Simulation summary

r²SCAN predicts that interstitial H in non-crystalline In-Al oxide of metal ratio In:Al = 2:1 (charge -1, with H bonded to In at 1.82 Å, In at 2.01 Å, and 2.37 Å from the nearest O) (remark: a learned potential made the glass; this method's wavenumbers just missed their lab check) has a highest H vibrational frequency in the harmonic approximation of 1455 cm⁻¹ and a net charge on H by Bader partitioning of -0.41 e.